DFT results

[scalar-relativistic r2SCAN] an isolated pair of neutral F and Sb atoms, lowest electronic state found, spin-unrestricted: expectation value of the total spin-squared operator S² at r = 0.5 Å = 0.00, expectation value of the total spin-squared operator S² at r = 0.6 Å = 0.00, expectation value of the total spin-squared operator S² at r = 0.7 Å = 0.00, expectation value of the total spin-squared operator S² at r = 0.8 Å = 0.00, expectation value of the total spin-squared operator S² at r = 0.9 Å = 2.01, expectation value of the total spin-squared operator S² at r = 1 Å = 2.01
[PBEsol] anatase cell of 8 TiO2 units with lutetium replacing 1 of the titanium atoms and 1 H in the interstices, energetically preferred among sampled configurations, mechanically free (remark: the same calculation in r2SCAN+rVV10 missed its lab check; these methods wrongly put other TiO2 phases below rutile): energy with the rutile phase taken as zero = -34.9 meV per formula unit
[r²SCAN] amorphous indium gallium zinc oxide with an atomic ratio of In:Ga:Zn = 2:1:1, In atom (bonded to 5 O; 3.79 Å from the defect) at interstitial H (charge -1; as a hydroxyl; nearest metals Ga at 2.4 Å, Zn at 2.6 Å, Ga at 2.6 Å, Ga at 2.6 Å and In at 2.9 Å) (remark: not checked against measurements; a learned potential made the glass; the structure isn't a minimum in HSE06; metals trap two of the electrons, and in HSE06 such forms are almost never as stable as charge +1; includes a lasting rearrangement of the glass; without the cell's charged background, about 0.2 eV higher per unit of positive charge; with the core hole its sign may differ): initial-state In 1s core-level binding energy shift relative to the In average in the defect-free film = 0.04 eV, initial-state In 1s core-level binding energy shift relative to the same atom in the defect-free structure = -0.06 eV
[HISS] O-vacancy defect near the interface of an amorphous SiO2 film on amorphous InGaZnO4, 3.1 Å deep in the a-InGaZnO4 layer measured from interface 2, bonded to 1 Ga, 1 In and 1 Zn (remark: one site in one model; the glass itself may hold the carrier; not converged with the cell's size; a lower structure may be missing; the same calculation in HSE06 missed its lab check): (+2/0) charge transition level above the a-InGaZnO4 VBM = 2.94 eV
[r2SCAN+rVV10//rev-vdW-DF2] reaction Al(CH3)(Cp)* → Al(CH3)* + (Cp)* on Al/Sc-terminated Al3Sc(111) (remark: the same calculation in rev-vdW-DF2 missed its lab check): energy barrier for the surface reaction from the adsorbed initial state = 0.12 eV
[ωB97M-V//ωB97X-D3(BJ)] gas-phase dissociation FeI2(CO)⁺ (rearranged) → FeI2⁺ + CO (remark: not checked against measurements; spin-contaminated; a ground state's spin is unsure): fragmentation energy at 0 K = 1.11 eV
[one-shot HSE06 on r2SCAN+rVV10 orbitals and geometries] slab model of the tetragonal ZrO2 (100) surface (P42/nmc, free-standing, 8 cation layers), indexed with a = 3.6 Å, b = 3.6 Å, c = 5.2 Å, coverage of 4 H2O per 37 Å² on each surface (remark: not checked against measurements; some molecules are loosely bound and turn easily; sensitive to the arrangement of H; the k-mesh can miss a band edge): electron affinity measured from the bulk EC to the mean of the two surface vacuum levels = 2.33 eV
[ωB97M-V//PBE0-D3(BJ)] gas-phase reaction In(NEt2)3 + HF → InF(NEt2)2 + HNEt2 (remark: not checked against measurements): heat of reaction at 298 K (ΔH, negative if exothermic) = -67.0 kJ mol⁻¹, ΔG_rxn at 298 K and 1 bar = -82 kJ mol⁻¹, ΔG_rxn at 500 K and 1 bar = -94 kJ mol⁻¹, ΔG_rxn at 700 K and 1 bar = -105 kJ mol⁻¹